{"compound": "C11b Cr₂Al", "space_group": "I4/mmm, no. 139", "system": "under uniaxial strain of +1% in the [100] direction", "method": "r2SCAN meta-GGA", "remark": "without LO-TO splitting", "top zone-centre optical mode [cm^-1]": 401}
{"compound": "tetragonal NiCo₂GeSi₂", "space_group": "P4mm, no. 99", "method": "GGA-PBEsol", "volume per atom [Å³/atom]": 11.2}